Al on Ga's site with added F near the interface of amorphous SiO2 on amorphous InGaZnO4 (model 2) (4.1 Å into the amorphous InGaZnO4 from interface 1) was studied in HISS (remark: one site in one model; a metastable level in HSE06; the glass itself may hold the carrier; includes a wider rearrangement of the stack; the same calculation in HSE06 missed its lab check), where its transition level above valence band of amorphous InGaZnO4 (0/-1) equals 0.93 eV. Within DFT-HSE06, O vacancy near the amorphous Al2O3/amorphous InGaZnO4 interface (5.1 Å into the amorphous InGaZnO4 from interface 2, at a site bonded to 2 In + 2 Zn) (remark: one site in one model; one charge is only metastable; the glass itself may hold the carrier; includes a wider rearrangement of the stack; not converged with the cell's size; a lower structure may be missing; this method missed its lab check) is found to have a transition level above valence band of amorphous InGaZnO4 (+2/+1) of 3.35 eV, a transition level below conduction band of amorphous InGaZnO4 (+2/+1) of -0.72 eV, a transition level above valence band of amorphous Al2O3 (+2/+1) of 3.27 eV, a transition level below conduction band of amorphous Al2O3 (+2/+1) of 2.17 eV, a transition level above valence band of amorphous InGaZnO4 (+2/0) of 2.68 eV and a transition level below conduction band of amorphous InGaZnO4 (+2/0) of -0.06 eV.